Calculated properties

Task: estimate the r2SCAN result for RuIr5(110) [P4/mmm] (5.7 Å film).
Answer: surface energy 3.23 J/m²

Q: What does HSE06 give for TiAg2Al(110) [P4/mmm] (8.4 Å film)?
A: The magnetic moment is 0.39 μB per atom.